{"compound": "Cd2Br3F", "space_group": "C2/m, monoclinic", "method": "r2SCAN + SOC", "spin splitting of the valence band [meV]": 0.00, "valence-band spin-splitting coefficient α [eV Å]": 0.00, "spin-orbit-induced spin splitting in the conduction band [meV]": 0.00, "conduction-band spin-splitting constant α [eV Å]": 0.00}
{"compound": "Mg3NpZr2N6", "space_group": "C2/m, monoclinic", "method": "HSE06", "calculated min. direct gap [eV]": 1.25}
{"compound": "Hf3Pd4Bi4", "space_group": "I-42m", "method": "r2SCAN", "mean Bader charge on hafnium atoms [e]": 1.70, "mean Bader charge on palladium atoms [e]": -1.07, "mean Bader charge on bismuth atoms [e]": -0.20}
{"compound": "Ca8ZnGa2", "space_group": "C2/m", "method": "r2SCAN", "interband contribution to ε_2 at 0.5 eV": 50, "interband contribution to ε_2 at 0.75 eV": 49, "interband contribution to ε_2 at 1 eV": 31, "interband contribution to ε_2 at 1.25 eV": 25, "interband contribution to ε_2 at 1.5 eV": 22, "interband contribution to ε_2 at 2 eV": 12}
{"compound": "MgV2Se4", "space_group": "C2/m, monoclinic", "method": "HSE06", "calculated bandgap energy [eV]": 1.38}
{"compound": "Ba3SeS2", "space_group": "Immm", "method": "r2SCAN+rVV10", "elastic constant C44 [GPa]": 17.6, "elastic constant C55 [GPa]": 43.0, "elastic constant C66 [GPa]": 17.7}
{"compound": "Zr3Pd5", "space_group": "P4/mmm, tetragonal", "method": "r2SCAN", "formation enthalpy [eV/atom]": -0.76}
{"compound": "Tm3CuSiS7", "space_group": "P63", "method": "r2SCAN shifted to the HSE06 gap", "remark": "4f levels left out", "direct optical absorption onset E_onset at 1 μm⁻¹ [eV]": 3.41, "calculated absorption edge offset above E_g [eV]": 0.46, "direct optical absorption onset E_onset at 10 μm⁻¹ [eV]": 3.91, "direct absorption coefficient at 589 nm [per μm]": 0.00, "ideal solar cell efficiency for a 0.5 μm thick absorber with direct absorption only [%]": 1.7}
{"compound": "AgVTe4", "space_group": "C2/m, monoclinic", "method": "r2SCAN+rVV10", "nearest-neighbour bond length d(Ag–Te) [Å]": 2.70, "nearest-neighbour bond length d(V–Te) [Å]": 2.74}
{"compound": "Ba2Mg2Sb3", "space_group": "C2/m, monoclinic", "method": "r2SCAN+rVV10", "elastic constant C11 [GPa]": 74.8, "elastic constant C12 [GPa]": 18.4, "elastic constant C13 [GPa]": 20.2, "elastic constant C22 [GPa]": 72.5, "elastic constant C23 [GPa]": 27.6, "elastic constant C33 [GPa]": 62.7}
{"compound": "xenotime-type scandium orthophosphate", "method": "r2SCAN", "elastic constant C11 [GPa]": 300, "elastic constant C12 [GPa]": 43.8, "elastic constant C13 [GPa]": 123, "elastic constant C33 [GPa]": 417, "elastic constant C44 [GPa]": 104, "elastic constant C66 [GPa]": 37.6}
{"compound": "C4HClN2S2", "space_group": "P21/c", "method": "r2SCAN+rVV10 shifted to the HSE06 gap", "principal refractive index at 589 nm (29° from a)": 1.77, "n (λ = 589 nm, E at 45° to c)": 2.36, "index of refraction along b at a wavelength of 589 nm": 3.11}
{"compound": "Ag4Au3Zn", "space_group": "C2/m", "method": "r2SCAN", "free-carrier plasma frequency [eV]": 7.91, "root-mean-square Fermi velocity [×10⁵ m/s]": 12.2, "ρ·λ [×10⁻¹⁶ Ω m²]": 10.0, "ω_p,min [eV]": 7.47, "maximum plasma frequency [eV]": 8.19, "best-axis ρλ [×10⁻¹⁶ Ω m²]": 9.18}
{"compound": "Co4Pt3", "space_group": "I4/mmm, tetragonal", "method": "r2SCAN", "elastic shear modulus [GPa]": 87.8, "tensile modulus [GPa]": 234, "ν": 0.33, "calculated density [g/cm³]": 15.1, "bulk modulus (K) [GPa]": 226, "universal elastic anisotropy index": 2.0}
{"compound": "HfRh7As2", "space_group": "I4/mmm, tetragonal", "method": "r2SCAN", "elastic constant C11 [GPa]": 323, "elastic constant C12 [GPa]": 179, "elastic constant C13 [GPa]": 163, "elastic constant C33 [GPa]": 325, "elastic constant C44 [GPa]": 80.2, "elastic constant C66 [GPa]": 135}
{"compound": "NaCuNpSe3", "space_group": "Cmcm, orthorhombic", "method": "r2SCAN shifted to the HSE06 gap", "refractive index at 589 nm for light polarized along a": 3.52, "index of refraction along b at a wavelength of 589 nm": 2.79, "refractive index along the c axis at 589 nm": 3.53}